DFT results

crystal  symmetry  case  functional  result
MnFeSe2  P-4m2  2D sheet, 4 layers  DFT-PBEsol  magnetic moment per atom 0.73 Bohr magnetons per atom
SrCaGaTaO6  I-4  -  SevenNet-0 (machine-learned potential)  average volume per atom 12.3 Å^3/atom
B2NP  R3m  neutral B-on-P antisite, 52-atom cell  DFT-r2SCAN  average displacement of first-nearest-neighbor atoms away from the defect site -0.154 Å; maximum displacement of a host atom from its unrelaxed position 0.162 Å
KYAl8  C2/m  (010) surface plane, 4.3 Å film  PET-OMat-S (machine-learned potential)  specific surface energy 0.75 J/m2